Computed values

GeF4 on the (101) face of low-cristobalite SiO2 bearing 4.9 single silanol groups per nm², coverage 0.61 per nm², intact
functional: ωB97M-V//r2SCAN+rVV10
remark: the same calculation in r2SCAN+rVV10 missed its lab check; at best metastable, as a reacted form is lower in r2SCAN+rVV10
adsorption energy, negative when adsorption is favourable: -0.57 eV

Si-terminated MoSi2(10-11) slab (hexagonal bulk structure) with SiHCl3 adsorbed
functional: r2SCAN+rVV10//rev-vdW-DF2
remark: the same calculation in rev-vdW-DF2 missed its lab check
surface binding energy of the adsorbate, E_b (negative if bound): -0.42 eV
ΔE_form with HCl, SiH4 and H2 gases as the energy reference: -2.96 eV

AlH3(N(CH3)3) adsorbed on Al/Ni-terminated NiAl(110) precovered with 4.3 CO per nm², 0.94 nm² cell
functional: RPBE//rev-vdW-DF2
remark: the same calculation in rev-vdW-DF2 missed its lab check on clean surfaces
surface binding energy of the adsorbate, E_b (negative if bound): -0.84 eV
ΔE_ads relative to the clean surface (positive = weaker adsorption): 0.22 eV

CH2 adsorbate on the clean (110) surface of tungsten, coverage 0.88 per nm², intact
functional: r2SCAN+rVV10
remark: this method missed its lab check
adsorption energy, negative when adsorption is favourable: -5.02 eV

HCl adsorbate on hydroxylated rutile SnO2(110) with surface densities of 4.7 nm⁻² terminal OH and 4.7 nm⁻² bridging OH, coverage 0.78 per nm², intact
functional: ωB97M-V//r2SCAN+rVV10
remark: not checked against measurements; depends on the slab's thickness; at best metastable, as a reacted form is lower in r2SCAN+rVV10
adsorption energy, negative when adsorption is favourable: -0.40 eV

N2H4 adsorbed on amorphous InGaZnO4 with 6.9 OH per nm², coverage 0.86 per nm², intact
functional: rev-vdW-DF2//r2SCAN+rVV10
remark: not checked against measurements; one small patch, and a learned potential made the glass; the surface is metastable, as it has a lower form
adsorption energy, negative when adsorption is favourable: -1.19 eV

CO(ads) on Pt(111)
functional: optB88-vdW//rev-vdW-DF2
remark: the same calculation in rev-vdW-DF2 missed its lab check
surface binding energy of the adsorbate, E_b (negative if bound): -1.82 eV
ΔE_form with CH4, H2O and H2 gases as the energy reference: 0.81 eV

HfCp2Me2 adsorbed on hydroxylated monoclinic HfO2(-111), with 2.3 terminal OH and 2.3 bridging OH per nm², coverage 0.76 per nm², intact
functional: HSE06-D3//r2SCAN+rVV10
remark: not checked against measurements
adsorption energy, negative when adsorption is favourable: -1.38 eV

cyclo[CH(CH2CH3)CH2CH2CH2CH2] adsorbed on Ru(0001)
functional: RPBE//rev-vdW-DF2
remark: the same calculation in rev-vdW-DF2 missed its lab check
surface binding energy of the adsorbate, E_b (negative if bound): 0.50 eV
formation energy referenced to gas-phase CH4 and H2: 6.17 eV

SiCl3CH3* on Si-terminated PtSi(011) (setting with b < a < c)
functional: rev-vdW-DF2
remark: this method missed its lab check
surface binding energy of the adsorbate, E_b (negative if bound): -0.41 eV
E_form using CH4, SiH4, HCl and H2 gases as references: -2.79 eV

HCl adsorption on OH- and H-covered Si(100)-2×1, one OH and one H per dimer, all OH on the same side of the row, coverage 0.85 per nm², intact
functional: RPA@PBEsol//r2SCAN+rVV10
remark: not checked against measurements
adsorption energy, negative when adsorption is favourable: -0.34 eV

GaCl3 on amorphous Al2O3 with 7.2 OH/nm², coverage 0.90 per nm², intact
functional: r2SCAN+rVV10
remark: not checked against measurements; one small patch, and a learned potential made the glass; counts from the monomer, though the vapour can be largely dimers; the surface is metastable, as it has a lower form; a bond of the surface opens
adsorption energy, negative when adsorption is favourable: -2.25 eV

CpH adsorbed on Si-terminated TaSi2(10-12)
functional: r2SCAN+rVV10//rev-vdW-DF2
remark: the same calculation in rev-vdW-DF2 missed its lab check
surface binding energy of the adsorbate, E_b (negative if bound): -1.52 eV
formation energy referenced to gas-phase CH4 and H2: 5.25 eV

(CH3)3CNH2(ads) on Mo(321)
functional: r2SCAN+rVV10//rev-vdW-DF2
remark: the same calculation in rev-vdW-DF2 missed its lab check
surface binding energy of the adsorbate, E_b (negative if bound): -1.77 eV
ΔE_form with CH4, NH3 and H2 gases as the energy reference: 1.16 eV

NiCp2 adsorbed on bare Ir(111), coverage 0.98 per nm², intact
functional: r2SCAN+rVV10
remark: this method missed its lab check; partly dissociated, with a bond stretched by over 18%
adsorption energy, negative when adsorption is favourable: -2.71 eV

RuCp2 adsorbed on Si0.5Ge0.5(100)-(2×1), with one Cl on each dimer atom, coverage 0.82 per nm², intact
functional: HSE06-D3//r2SCAN+rVV10
remark: not checked against measurements; the gap nearly closes, so it's sensitive to the cell and method; one random arrangement of the alloy
adsorption energy, negative when adsorption is favourable: -0.56 eV

Ge(100)-(2×1) with one H on each dimer atom and adsorbed H2S, coverage 0.78 per nm², intact
functional: ωB97M-V//r2SCAN+rVV10
remark: not checked against measurements
adsorption energy, negative when adsorption is favourable: -0.27 eV

WF6 adsorbed on β-Si3N4(0001) with 6.0 NH2 and 6.0 NH per nm², coverage 0.67 per nm², intact
functional: rev-vdW-DF2//r2SCAN+rVV10
remark: not checked against measurements
adsorption energy, negative when adsorption is favourable: -0.77 eV

Al(C2H5)Cl2 surface species on an Al3Ta(110) slab with aluminum termination
functional: rev-vdW-DF2
remark: this method missed its lab check
surface binding energy of the adsorbate, E_b (negative if bound): -2.07 eV
E_form using solid Al and CH4, HCl and H2 gases as references: -2.83 eV

CHF3 adsorbate on a clean CoSi2(111) substrate ending in a Si/Co/Si trilayer, coverage 0.91 per nm², intact
functional: rev-vdW-DF2
remark: not checked against measurements
adsorption energy, negative when adsorption is favourable: -0.16 eV

WBr5 surface species on an WSi2(112) slab (tetragonal, Si-terminated)
functional: RPBE//rev-vdW-DF2
remark: the same calculation in rev-vdW-DF2 missed its lab check
surface binding energy of the adsorbate, E_b (negative if bound): -1.75 eV
formation energy, ΔE_form, using solid W, HBr gas and H2 gas as references: -2.51 eV

HfCl4 adsorbed on bare Ni(100), coverage 1.04 per nm², intact
functional: rev-vdW-DF2
remark: the same calculation in r2SCAN+rVV10 missed its lab check
adsorption energy, negative when adsorption is favourable: -2.42 eV

Ti(OiPr)4 adsorbed on bare bixbyite In2O3(111), coverage 0.56 per nm², intact
functional: r2SCAN+rVV10
remark: not checked against measurements
adsorption energy, negative when adsorption is favourable: -3.18 eV

adsorbed TiI3 on the Si termination of C49-TiSi2(021) (indexed with a < c < b)
functional: rev-vdW-DF2
remark: this method missed its lab check
surface binding energy of the adsorbate, E_b (negative if bound): -3.08 eV
formation energy, ΔE_form, using solid Ti, HI gas and H2 gas as references: -5.47 eV

ZnEt2 adsorbed on TiN(111), with a full layer of O in the places of the next N, and H on one O in three, coverage 0.62 per nm², intact
functional: r2SCAN+rVV10
remark: not checked against measurements; an idealized termination
adsorption energy, negative when adsorption is favourable: -0.78 eV

Rh(acac)(CO)2 adsorbed on Rh(111) precovered with 5.1 H per nm², 1.57 nm² cell, acac: acetylacetonate
functional: RPBE//rev-vdW-DF2
remark: the same calculation in rev-vdW-DF2 missed its lab check on clean surfaces
surface binding energy of the adsorbate, E_b (negative if bound): -0.67 eV
ΔE_ads relative to the clean surface (positive = weaker adsorption): 0.01 eV

H2O(ads) on CoSi(100) with Co/Si termination
functional: rev-vdW-DF2
remark: this method missed its lab check
surface binding energy of the adsorbate, E_b (negative if bound): -0.68 eV

AlHI2 on the γ-TiAl(110) surface terminated by Al
functional: optB88-vdW//rev-vdW-DF2
remark: the same calculation in rev-vdW-DF2 missed its lab check
surface binding energy of the adsorbate, E_b (negative if bound): -2.25 eV
formation energy, ΔE_form, using solid Al, HI gas and H2 gas as references: -3.88 eV

SiCl4 adsorbed on bare β-Ga2O3(010), coverage 0.73 per nm², intact
functional: rev-vdW-DF2//r2SCAN+rVV10
remark: not checked against measurements; the surface is metastable, as it has a lower form; at best metastable, as a reacted form is lower in r2SCAN+rVV10
adsorption energy, negative when adsorption is favourable: -1.81 eV

SiH4 adsorbate on the clean (100) surface of copper, coverage 0.99 per nm², intact
functional: vdW-DF2
remark: the same calculation in r2SCAN+rVV10 missed its lab check; at best metastable, as a reacted form is lower in r2SCAN+rVV10
adsorption energy, negative when adsorption is favourable: -0.19 eV

atomic N adsorbed on fluorinated rutile TiO2(110), with 5.2 terminal F and 5.2 bridging F per nm², coverage 0.87 per nm²
functional: r2SCAN+rVV10
remark: not checked against measurements; depends on the slab's thickness; the surface is metastable, as it has a lower form
adsorption energy, negative when adsorption is favourable: -0.33 eV
E_ad referenced to 0.5 N2: 4.46 eV

SiH4 on wurtzite-type ZnO(10-10) bearing 3.0 singly coordinated OH, 3.0 bridging OH and 3.0 molecular H2O per nm², coverage 0.75 per nm², intact
functional: RPA+rSE@PBEsol//r2SCAN+rVV10
remark: not checked against measurements
adsorption energy, negative when adsorption is favourable: -0.28 eV